Calculated properties

With GGA-PBEsol, we obtain for Co3Fe2Mn5 (P4/mmm) (+2% biaxial strain in the (100) plane, other dimensions held) a mean nearest-neighbour distance of 2.446 Å, a d_min(Fe–first shell) of 2.435 Å and a maximum distance from Fe to its first-shell neighbors of 2.443 Å.